CsTlP2S6 (space group Imm2), (100) surface, 14.2 Å film by PBEsol => electron affinity 4.0 eV
CdHgSTe(11-20) surface (space group P3m1, No. 156), slab thickness = 6.5 Å by LDA => electron affinity 4.4 eV
Ni-Cu-Al compound NiCu2Al3 (space group P-3m1, No. 164), (10-10)-oriented surface, slab thickness = 3.6 Å by optB86b-vdW (remark: doubtful: it includes the strain energy of another functional's geometry) => surface energy per unit area 1.7 J m⁻²
ZnCd3Sn2O8 (zinc cadmium tin oxide) (space group Pm, No. 6) by PBEsol => mean interatomic distance between cadmium and its 6 nearest neighbouring atoms 2.333 Å, mean interatomic distance between zinc and its 6 nearest neighbouring atoms 2.205 Å
NaLaTi2O6 (space group P4/mmm) by MACE-MPA-0 (machine-learned potential) => atomic volume 12 Å3/atom
RuCo2NiSi8 (space group Cm) by PBEsol => formation enthalpy -0.5 eV/atom
GaAlTe2 (space group P3m1), sheet, 3 layers by PBE+D3(BJ) => calculated smallest direct gap 1.462 eV
AlAs3GaIn2Sb (space group Pm, No. 6), Hg at the Al position, on 1 of 4 sublattice sites by RPBE (remark: doubtful: it includes the strain energy of another functional's geometry) => ΔE_sub 1.5 eV
InGa3N4 (space group Pm), neutral Ga vacancy (site 3 of 3), 32-atom cell by RPBE => net μ_spin per cell 3 Bohr magnetons, maximum site-projected spin moment 0.570 Bohr magnetons
Ga2SeS (space group P-3m1), sheet, 1 layer by r²SCAN+D3(BJ) (remark: doubtful) => electron affinity 3.8 eV
Hg5S3Te2 (space group R3m), (11-20) surface, 8.8 Å film by r²SCAN => surface energy per unit area 0.1 J m⁻²
MoPBr (space group R3m), sheet, 1 layer by PBE+D3(BJ) (remark: doubtful) => ionization energy 3.4 eV
hexagonal lanthanum sesquioxide (space group P-3m1, No. 164), F at the O position (4-fold site), on 1 of 18 sublattice sites by r²SCAN => ΔE_sub 0.9 eV
CdHgZn2S4 (space group R3m), P substituting for S (next to 1 Hg and 3 Zn), 25% P by PBEsol => unit-cell parameter a 3.893 Å, unit cell dimension c 40.05 Å, average bond length at the dopant site (4 nearest neighbors) 2.388 Å, per-atom volume change ΔV/V_0 -0.761 %
N2PbSi (space group P3m1, No. 156), isolated sheet, 1 layer thick by LDA (remark: doubtful: it includes the strain energy of another functional's geometry) => formation enthalpy -0.4 eV/atom
Sc2In2AlN5 (space group Imm2) by AM05 => average electron effective mass 0.45 m0